We ran ωB97M-V with measured sublimation enthalpies on the reaction Ir(CH2CHCHCH2)Cp(g) → Ir(s) + 9/2 C2H2(g) + H2(g) (remark: this method missed its lab check) and found that its reaction enthalpy at 298 K is 8.25 eV.

We ran rev-vdW-DF2 on the reaction Ru(cymene)(tmm)* → Ru(cymene)* + tmm* on Ru(0001) precovered with 1.9 tmm per nm² (1.59 nm² cell, cymene: p-cymene, tmm: trimethylenemethane) (remark: this method missed its lab check on clean surfaces' barriers; the clean surface's value is doubtful; only an estimate, as no saddle converged; it binds differently on the clean surface) and found that its energy of the transition state less that on the clean surface, both relative to the gas is 1.30 eV.

When a Zn atom (bonded to 4 O at 1.91 to 2.03 Å) (the 2nd highest in coupling of 3 such) in amorphous In-Zn-O with In:Zn = 1:5 (defect-free, quenched sample 4) is calculated with r2SCAN with semicore states (remark: such values missed their lab check; a learned potential made the glass), the quadrupole coupling C_Q of ⁶⁷Zn is -18.4 MHz.

When hydrogen interstitial near the heterointerface of an amorphous HfO2 film on amorphous In2O3 (3.2 Å into the amorphous In2O3 from interface 1, bonded to 1 O at charge +1, bonded to 1 In at charge -1) is calculated with r²SCAN (remark: one site in one model; one charge is only metastable; includes a wider rearrangement of the stack; the same calculation in HSE06 missed its lab check), the transition level above valence band of amorphous In2O3 (+1/0) is 5.56 eV.

We ran r²SCAN on an O atom (neighbours Zn at 1.96 Å (which has 3 O), Zn at 2.00 Å (4 O), In at 2.16 Å (5 O), In at 2.20 Å (4 O); 2.58 Å from the defect) at an O vacancy (charge 0; the missing O was bonded to 2 In and 1 Zn; nearest metals In at 1.8 Å, Zn at 2.0 Å, In at 2.1 Å, In at 3.5 Å and Ga at 3.5 Å) in amorphous multicomponent oxide with In, Ga and Zn cations in a mole ratio of 4:2:3 (remark: such values missed their lab check; a learned potential made the glass) and found that its quadrupole coupling C_Q of ¹⁷O is -2.24 MHz and its field-gradient asymmetry η is 0.71.

When the reaction Ti-O + H2S → Ti-SH + H-O of one molecule with one Ti-O bond in a-TiO2 (at the bond with the lowest transition state found) is calculated with r2SCAN on r2SCAN+rVV10 geometries (remark: barely checked against measurements; a learned potential made the glass; probably about 0.2 eV too low, to judge by coupled cluster on molecules; the search is unsure in glasses with a metal; the molecule may have easier ways to react; the attacked bond doesn't fully break; includes the molecule's move from another atom, where it may react more easily), the activation barrier (from the molecule's lowest state beside the bond) is 0.40 eV.

We ran r²SCAN on an O atom (bonded to 2 In and 2 Ga; to 2 In and 1 Ga without the defect; 2.49 Å from the defect) at interstitial H (charge -1; as H on metal; nearest metals Ga at 1.7 Å, In at 1.9 Å, Ga at 3.0 Å, Ga at 3.3 Å and In at 3.3 Å) in amorphous In-Ga-O with In:Ga = 1:2 (remark: not checked against measurements; a learned potential made the glass; usually not the lowest form at this charge; without the cell's charged background, about 0.2 eV higher per unit of positive charge; with the core hole its sign may differ) and found that its initial-state O 1s binding-energy shift (relative to its element's mean in the defect-free film) is -0.27 eV and its initial-state O 1s binding-energy shift (relative to the same atom without the defect) is -0.21 eV.

When the wet-etch step cleaving the Si-H bond of SiH(GeH3)2-H (SiGe cluster model) with F⁻ and NH4⁺ in water (3 further explicit waters, etchant at 1 mol/L, its parts already together, associative path) is calculated with r2SCAN-D4/SMD//B3LYP-D4 (remark: this method missed its lab check; the change with temperature is unreliable), the log10 of the Eyring rate per bond in s⁻¹ (80 °C, 1 mol/L of preassociated etchant) is -1.3.

When an O vacancy (charge +2; 1.8 Å into the amorphous HfO2 from the interface; nearest its centre are O at 1.8 Å, Hf at 2.2 Å and O at 2.4 Å) in a stack of amorphous HfO2 on amorphous InGaZnO4 is calculated with PBEsol on HSE06 geometries (remark: atoms' shifts narrowly missed their lab check; one small model of the interface), the initial-state O 1s binding-energy shift caused by the defect (one atom 1.8 Å from the defect's centre) is 0.90 eV, the initial-state Hf 4f binding-energy shift caused by the defect (one atom 2.2 Å from the defect's centre) is 0.44 eV, the initial-state O 1s binding-energy shift caused by the defect (one atom 2.4 Å from the defect's centre) is 0.76 eV, the initial-state Hf 4f binding-energy shift caused by the defect (one atom 2.4 Å from the defect's centre) is 0.48 eV, the initial-state O 1s binding-energy shift caused by the defect (one atom 2.5 Å from the defect's centre) is 0.50 eV and the initial-state Hf 4f binding-energy shift caused by the defect (one atom 2.5 Å from the defect's centre) is 0.09 eV.

We ran HSE06 on r2SCAN geometries on a Zn atom (bonded to 4 O; 3.33 Å from the defect) at an O vacancy (charge +2; the missing O was bonded to 1 In, 1 Ga and 1 Zn; nearest metals In at 2.2 Å, Ga at 2.3 Å, Zn at 2.4 Å, Zn at 3.2 Å and Zn at 3.3 Å) in amorphous In-Ga-Zn oxide (In:Ga:Zn = 1:1:2) (remark: such values missed their lab check; a learned potential made the glass) and found that its quadrupole coupling C_Q of ⁶⁷Zn is -13.3 MHz.

When the nearest metal to an H on metal at interstitial H (charge -1) in amorphous Ga-Zn-O with Ga:Zn = 1:5 is calculated with LAK on r2SCAN geometries (remark: such values missed their lab check; a learned potential made the glass; some sites include a lasting rearrangement of the glass; most sites probably have a lower form), the size of the quadrupole coupling C_Q of ⁶⁷Zn (mean over 26 sites where that is Zn) is 20.3 MHz, the size of the quadrupole coupling C_Q of ⁶⁷Zn (lowest of 26 sites where that is Zn) is 4.3 MHz, the size of the quadrupole coupling C_Q of ⁶⁷Zn (highest of 26 sites where that is Zn) is 41.4 MHz, the scatter (1σ) of the size of the quadrupole coupling C_Q of ⁶⁷Zn (over 26 sites where that is Zn) is 9.1 MHz, the size of the quadrupole coupling C_Q of ⁶⁷Zn (mean over the 23 sites where it's bonded to 3 O and 1 H) is 21.0 MHz and the size of the quadrupole coupling C_Q of ⁶⁷Zn (mean over the 3 sites where it's bonded to 4 O and 1 H) is 14.7 MHz.

When the nitrogen-sulfur pair (NP–SP) in zincblende gallium phosphide (charge +1, Cs symmetry, local vibrational mode: the 3rd highest of 3) is calculated with r²SCAN, the share of the mode's kinetic energy (on the defect's N) is 0.90 and the angle of the motion from a ⟨111⟩ direction (for the defect's N) is 3 degrees.

We ran PBE0-D3(BJ)//ωB97X-D3(BJ) on the gas-phase dissociative ionization e⁻ + Zr(GeH3)(NMe2)3 → Zr(NMe2)3 + GeH3⁺ + 2 e⁻ (remark: not checked against measurements) and found that its thermochemical threshold energy at 0 K is 10.89 eV.

When the surface reaction SiH3CH3* → SiH2CH3* + H* over PtSi(011), Si-terminated, axes b < a < c, with a preadsorbed Pt density of 17.7 per nm² (1.58 nm² cell) is calculated with rev-vdW-DF2 (remark: this method missed its lab check on clean surfaces' barriers; an adsorbed state may be short-lived; it may split as it lands; no saddle was found on the path), the energy of the proposed path's top above the adsorbed reactant is 0.00 eV.

When the reaction Si-O + HBr → Si-Br + H-O of one molecule with one Si-O bond in amorphous La2Si2O7 (at the bond with the lowest transition state found) is calculated with r2SCAN+rVV10 (remark: barely checked against measurements; a learned potential made the glass; probably about 0.2 eV too low, to judge by coupled cluster on molecules; the search is unsure in glasses with a metal; the molecule may have easier ways to react; counts from a state in which the molecule or bond has already parted; the molecule is no longer intact at the start), the activation barrier (from the molecule's lowest state beside the bond) is 0.45 eV.

We ran r2SCAN-D4/SMD//B3LYP-D4 on the combined attack of HF and H3O⁺ in water that cleaves the Zr–N bond of the oxidized zirconium nitride surface model ZrF3-NH2 (3 further explicit waters, etchant at 1 mol/L, its parts already together, a path on which the metal first binds the new group) (remark: this method missed its lab check; includes the metal's uptake of water; the metal may hold too few waters) and found that its Gibbs energy of the reactant complex relative to the separated reactants (25 °C) is -157.8 kJ/mol, its Gibbs energy of the first transition state relative to the separated reactants (Zr-F forms and H transfer, 25 °C) is -139.7 kJ/mol, its Gibbs energy of the intermediate relative to the separated reactants (with the bond whole and a new group other than water on the metal, 25 °C) is -171.1 kJ/mol, its Gibbs energy of the second transition state relative to the separated reactants (Zr-N breaks and H transfer, 25 °C) is -120.4 kJ/mol and its Gibbs energy of the product complex relative to the separated reactants (25 °C) is -216.1 kJ/mol.